Calculated properties

## ThPdIn [No. 189]
r²SCAN results
g(EF): 0.48 per eV per atom

## BaSn3As3 [No. 148]
r2SCAN+rVV10 results
g(EF): 0.13 per eV per atom

## NbCo4Ag [No. 216]
r²SCAN results
g(EF): 1.00 per eV per atom

## AmSe2I2 [No. 2]
r2SCAN+rVV10 results
g(EF): 0.30 per eV per atom

## Mg2PtNpO8 [Cmmm]
r²SCAN results
g(EF): 0.25 per eV per atom

## ScNiP2 [No. 129]
r²SCAN results
g(EF): 0.63 per eV per atom

## HfTa3Mn4 [P4/mmm]
r²SCAN results
g(EF): 0.56 per eV per atom

## Au9ZnIn2 [No. 2]
r²SCAN results
g(EF): 0.26 per eV per atom

## UGa3 [No. 221]
r²SCAN results
g(EF): 0.41 per eV per atom

## V2W3Al [C2/m]
r²SCAN results
g(EF): 0.69 per eV per atom

## Y8As3Te4Se [No. 166]
r2SCAN+rVV10 results
g(EF): 0.33 per eV per atom

## Ta8WMo2 [No. 12]
r²SCAN results
g(EF): 0.82 per eV per atom

## V2Rh3Pd3 [No. 47]
r²SCAN results
g(EF): 0.93 per eV per atom

## Ca3LaMg2 [No. 26]
r²SCAN results
g(EF): 1.12 per eV per atom

## TaNb14Al [No. 123]
r²SCAN results
g(EF): 1.20 per eV per atom

## VSn4 [No. 229]
r²SCAN results
g(EF): 0.38 per eV per atom